Task: estimate the PBEsol result for tetragonal Ti2Ru4IrAl3 (space group P4mm) (-0.8% biaxial strain in the (001) plane).
Answer: density of states within about 0.2 eV of the Fermi energy 0.468 states/eV per atom, E_strain 2.564 meV atom⁻¹ and average in-plane normal stress (+ tensile, − compressive) -3.560 GPa